Computed values

reduced-density amorphous InGaZnO4 (ρ = 4.75 g cm⁻³), In atom (with a share of the trapped electrons; neighbours O at 2.17, 2.30 and 2.51 Å; nearest metal Zn at 3.14 Å; 3.22 Å from the defect) at an O vacancy holding one H (charge -1; as H on metal; the missing O was bonded to 2 In, 1 Ga and 1 Zn; nearest metals Zn at 2.1 Å, Ga at 2.2 Å, In at 2.6 Å, Ga at 3.2 Å and In at 3.2 Å)
functional: LAK on r²SCAN geometries
remark: such values missed their lab check, which had only other elements; a learned potential made the glass; it may ionize in a larger cell; metals trap two of the electrons, and in HSE06 such forms are almost never as stable as charge +1; includes a lasting rearrangement of the glass
¹¹⁵In quadrupole coupling C_Q (eQV_zz/h): -256 MHz
electric field gradient asymmetry parameter: 0.65